Calculated properties

Calculations on Ti2TaSb (P42/mmc) with MS-PBEl yield an electronic DOS in a window of about ±0.4 eV centered on the Fermi energy of 1.240 states/eV per atom.
With vdW-DF-C09, we obtain for the (100) surface of TiMnO4 (I-4m2) (3.7 Å film) a net magnetic moment μ of 0.50 Bohr magnetons per atom.
With r2SCAN+D3(BJ), we obtain for O incorporated on the Se sublattice in tetradymite-type Bi2Te2Se (R-3m) (1 in every 7 substituted) an energy of substitution of -0.20 eV.
Calculations on AuIn2 (I4/mcm) with AM05 yield a theoretical band gap Eg of 0.00 eV. In the lab, AuIn2 (Fm-3m) shows a band gap of 0 eV (a metal, no gap).
Calculations on the Ti6CN2(001) surface (P42/mnm) (film thickness 13.7 Å) with r²SCAN yield an avg. NN distance rNN of 2.031 angstrom, a slab thickness d between the centres of the outermost atoms of 12.05 angstrom and a smallest interatomic separation of 1.905 angstrom.
Calculations on Nb substituting for Cd in zinc-blende CdTe (F-43m) (12.5% Nb) with M06-SX (remark: doubtful) yield a theoretical largest spacing between adjacent energy levels near the Fermi level of 0.749 eV. As measured, undoped CdTe (zinc blende, F-43m) has a band gap of 1.5 eV.
With r²SCAN, we obtain for Mn substituting for Li (site 1 of 2) in Li2PbF6 (R3) (1 in 8) a M_tot per cell of 5.926 μ_B and a largest local magnetic moment (spin contribution) of 3.899 μ_B.
With r2SCAN+SOC, we obtain for ZrIrGa2 (Cmcm) an electronic DOS in a window of about ±0.4 eV centered on the Fermi energy of 0.425 states/eV per atom.